Computed values

crystal, symmetry, case, theory, remark, result, experiment
NdNiO2, P4/mmm, -, GGA-PBEsol, -, modulus of rigidity (G) 84 GPa; elastic modulus (E) 216 GPa, -
ZrCa3Se4, P3m1, -, r²SCAN+rVV10, -, density ρ 4.58 g/cm^3; signed distance to the hull of all other phases (positive above) 118 meV atom⁻¹; cohesive energy (E_coh) 4.96 eV per atom, -
AlInCuTe4, Pmma, -, r²SCAN+rVV10, -, density ρ 5.45 g/cm^3; signed distance to the hull of all other phases (positive above) 59 meV atom⁻¹; cohesive energy (E_coh) 3.26 eV per atom; DOS(E_F) 0.23 per eV per atom, -
Fe3Pd2Pt, Cmmm, -, r²SCAN, -, compression modulus 192 GPa, -
Re4Al6La6Sr6Ba3O35, C2/m, -, r²SCAN, -, total magnetic moment per atom 0.00 Bohr magnetons per atom, -
Zn6Mn2As2Te5, I-4m2, -, HSE, -, calculated minimum vertical gap between the valence and conduction bands 1.38 eV; calculated electronic band gap E_g with SOC included 1.30 eV, -
GeSeS, P-4, -, HSE, -, calculated band gap 2.85 eV, -
CuIrSi2, P21/m, -, r²SCAN, -, volume per atom 14.3 Å3/atom, -
ThSi, Cmcm, -, r²SCAN, -, density ρ 8.84 g/cm^3; signed distance to the hull of all other phases (positive above) 15 meV atom⁻¹; cohesive energy (E_coh) 6.01 eV per atom; DOS(E_F) 0.57 per eV per atom, "ThSi (FeB type, Pnma): density = 9.08 g/cm³ (x-ray)"
Th4CeLa2O13, P1, -, r²SCAN, -, compression modulus 166 GPa, -
VTe (vanadium monotelluride), P63/mmc, -, r²SCAN+rVV10, -, volume per atom 22.9 Å3/atom, -
Sb14B19N19Te14S7, P3, -, diffusion Monte Carlo on cohesion (with LDA's fixed nodes), -, diffusion Monte Carlo cohesive energy 4.85 eV per atom, -
AlInZn2SeS4(01-12) surface, R3m, -, r²SCAN+rVV10, -, surface energy σ 0.62 J/m2, -
CoFe3La2Ge4, C222, -, GGA-PBEsol, -, modulus of rigidity (G) 70 GPa; elastic modulus (E) 176 GPa, -
SbAs (antimony arsenide), P213, -, HSE, -, calculated minimum vertical gap between the valence and conduction bands 1.20 eV, -
Mn3SiB, P-6m2, (0001) surface, r²SCAN, -, surface energy σ 1.44 J/m2, -
MgLi6I8, Fm-3m, -, r²SCAN, -, compression modulus 19 GPa, -
BiCu, P21/c, -, optB86b-vdW, -, volume per atom 23.7 Å3/atom, -
Li36Ni9Ge2O31, C2, -, r²SCAN+U, the magnetic order is undecided, total magnetic moment per atom 0.08 Bohr magnetons per atom, -
Ti5Si2O, C2/c, -, r²SCAN, -, density ρ 4.62 g/cm^3; signed distance to the hull of all other phases (positive above) 73 meV atom⁻¹; cohesive energy (E_coh) 5.65 eV per atom; DOS(E_F) 0.47 per eV per atom, -
rock-salt AgBr, Fm-3m, -, r²SCAN+rVV10, -, formation energy per atom -0.44 eV per atom, "formation enthalpy = -100.4 kJ/mol (bromargyrite, 298 K)"
GaInPb2Te5, P21/c, -, r²SCAN+rVV10, -, volume per atom 35.8 Å3/atom, -
ilmenite-type VCuO3, R-3, -, the RPA on formation and cohesion (on r²SCAN's orbitals), -, energy of formation from the elements within the RPA -1.81 eV per atom, -
Ta3Si2, P4/mbm, -, r²SCAN, -, volume per atom 15.6 Å3/atom, -
Ca2MgZnAs2Cl2, P3m1, -, r²SCAN, -, formation energy per atom -1.62 eV per atom, -
AgZn5C3, Pmc21, no spin, r²SCAN, -, density ρ 6.54 g/cm^3; cohesive energy (E_coh) 3.66 eV per atom; DOS(E_F) 0.132 per eV per atom, -
Ca3Co5Al2Si5, Imm2, -, r²SCAN, -, total magnetic moment per atom 0.00 Bohr magnetons per atom, -
Cr3Ni3Pd, Cmcm, -, r²SCAN, the magnetic order is undecided, total magnetic moment per atom 0.00 Bohr magnetons per atom, -
Bi7CoSc, R3m, -, r²SCAN+rVV10, -, density ρ 9.83 g/cm^3; signed distance to the hull of all other phases (positive above) 178 meV atom⁻¹; cohesive energy (E_coh) 3.02 eV per atom; DOS(E_F) 0.46 per eV per atom, -
KVO3 (potassium vanadium trioxide), Pbcm, -, r²SCAN, -, formation energy per atom -2.54 eV per atom, formation enthalpy = -1170 kJ/mol (orthorhombic)
Ni2Pd3, I4/mmm, (107) surface, r²SCAN, -, surface energy σ 1.60 J/m2, -
HfTe2 (hafnium(IV) telluride), R-3m, -, rev-vdW-DF2, -, total magnetic moment per atom 0.00 Bohr magnetons per atom, -